Simulation summary

Formula	Symmetry	Case	Method	Remark	Result
SnGeO₂Se₂	Cmmm, No. 65	-	MS2	-	density of states within about 0.2 eV of the Fermi level 0.395 states/eV per atom
Lu4RuAuAg2	R-3m	-	LDA	-	density of states within about 0.2 eV of the Fermi level 0.549 states/eV per atom
Ag₃Sb	Pm3̄m, No. 221	at p = 15 GPa	revTPSS	-	density of states within about 0.2 eV of the Fermi level 0.267 states/eV per atom
AlNaSi	P4/nmm, No. 129	ε_[001] = +1.5%, uniaxial	vdW-DF-cx	-	density of states within about 0.2 eV of the Fermi level 0.137 states/eV per atom; energy relative to the unstrained cell 0.871 meV/atom; uniaxial stress, positive in tension 0.866 GPa
ordered PbSn₀.₅Ge₀.₅	P4̄m2, No. 115	ε_[110] = -2%, uniaxial	LDA	-	density of states within about 0.2 eV of the Fermi level 0.138 states/eV per atom; energy relative to the unstrained cell 1.563 meV/atom; uniaxial stress, positive in tension -0.769 GPa
Li₄Au	R3̄m, No. 166	-	PBEsol	-	density of states within about 0.2 eV of the Fermi level 0.392 states/eV per atom
FeRuAl₂O₆	R3, No. 146	biaxially strained by +1.5% in the (0001) plane	PBEsol	doubtful	density of states within about 0.2 eV of the Fermi level 0.767 states/eV per atom; spin polarisation near the Fermi level -4.88 %; largest spin moment on one atom 3.501 μB; energy relative to the unstrained cell 4.802 meV/atom; mean in-plane stress, positive in tension 5.769 GPa
BeTa₂	I4/mcm, No. 140	-	PBEsol	-	density of states within about 0.2 eV of the Fermi level 0.698 states/eV per atom; Drude plasma energy (mean over directions) 4.368 eV; Drude plasma energy (in the basal plane) 3.889 eV; Drude plasma energy (along c) 5.196 eV; resistivity times mean free path, ρλ (mean over directions) 10.40 10⁻¹⁶ Ω m²; resistivity times mean free path, ρλ (in the basal plane) 13.42 10⁻¹⁶ Ω m²